Simulation summary

| Formula | System | Method | Remark | Isotropic part of the manganese-55 hyperfine interaction [MHz] | Dipolar part T of the ⁵⁵Mn hyperfine interaction (A∥ = a_iso + 2T) [MHz] |
|---|---|---|---|---|---|
| GaN | N self-interstitial next to a Mn-on-Ga substitution, charge -1, spin 2, about Cs symmetry, nucleus: Mn with 5 N at 1.92 to 2.12 Å, part of the defect and with the most spin | PBEsol on HSE06 geometries | transition-metal guests' couplings missed their lab check; the orbital term is left out, and may be large | -86.4 | 23.7 |